Q: What does r2SCAN give for Ta6Co5Cu [Immm]?
A: The density of states within about 0.4 eV of the Fermi level is 0.443 states/eV per atom, the spin polarisation near the Fermi level is 32.49 % and the largest spin moment on one atom is 1.646 μB.

Task: estimate the r2SCAN result for MgMnCo2 [R-3m] (remark: doubtful).
Answer: density of states within about 0.4 eV of the Fermi level 0.767 states/eV per atom, elastic constant C11 61.22 GPa, elastic constant C12 52.34 GPa, elastic constant C13 55.85 GPa, elastic constant C33 224.5 GPa and elastic constant C44 63.23 GPa

Q: What does HSE06 give for Nb4Mo8IrRh3 [Cm] (-1.5% biaxial strain in the (001) plane)?
A: The density of states within about 0.4 eV of the Fermi level is 0.761 states/eV per atom, the energy relative to the unstrained cell is 12.95 meV/atom and the mean in-plane stress, positive in tension is -8.696 GPa.

Q: What does TM give for Nb4GaS8 [F-43m] (at 2 GPa)?
A: The density of states within about 0.4 eV of the Fermi level is 0.489 states/eV per atom.

Task: estimate the vdW-DF-C09 result for InAu2Al2P5 [C2221].
Answer: density of states within about 0.4 eV of the Fermi level 0.397 states/eV per atom

Q: What does HSE06 give for GaAl5N5Sb [P3m1] (+2.25% biaxial strain in the (0001) plane, other dimensions held)?
A: The density of states within about 0.4 eV of the Fermi level is 0.071 states/eV per atom.

Task: estimate the r2SCAN result for NaLiAgF6 [P-31c] (remark: doubtful: the average over energy may be far from the value at the Fermi level itself, and can even change the other way).
Answer: density of states within about 0.4 eV of the Fermi level 0.612 states/eV per atom

Task: estimate the vdW-DF-C09 result for Pt9LiAg2 [P-3m1].
Answer: density of states within about 0.4 eV of the Fermi level 0.802 states/eV per atom

Q: What does r2SCAN give for Y4RuNi3 [P4/mmm]?
A: The density of states within about 0.4 eV of the Fermi level is 0.553 states/eV per atom.

Q: What does BEEF-vdW give for Y3Cu3AlIn2 [Ama2]?
A: The density of states within about 0.4 eV of the Fermi level is 0.555 states/eV per atom.

Q: What does PBEsol give for Cu4AlInS6 [Cm] (-2% uniaxial strain along [001])?
A: The density of states within about 0.4 eV of the Fermi level is 0.487 states/eV per atom, the energy relative to the unstrained cell is 1.724 meV/atom and the uniaxial stress, positive in tension is -1.454 GPa.

Q: What does HSE06+D3(BJ) give for TaW3S7Te [P3m1]?
A: The density of states within about 0.4 eV of the Fermi level is 0.162 states/eV per atom.

Task: estimate the PBEsol result for Ti2Nb2CoAl7 [Imm2].
Answer: density of states within about 0.4 eV of the Fermi level 0.623 states/eV per atom, spin polarisation near the Fermi level -1.44 % and largest spin moment on one atom 0.565 μB

Task: estimate the PBEsol result for Hf4AlC3 [P63/mmc] (+1% biaxial strain in the (11-20) plane).
Answer: density of states within about 0.4 eV of the Fermi level 0.229 states/eV per atom, energy relative to the unstrained cell 3.152 meV/atom and mean in-plane stress, positive in tension 3.846 GPa

Task: estimate the LDA result for PtNi2Al3 [P4/mmm].
Answer: density of states within about 0.4 eV of the Fermi level 0.402 states/eV per atom

Task: estimate the PBEsol result for VAg2 [Cmcm].
Answer: density of states within about 0.4 eV of the Fermi level 0.945 states/eV per atom and largest spin moment on one atom 1.973 μB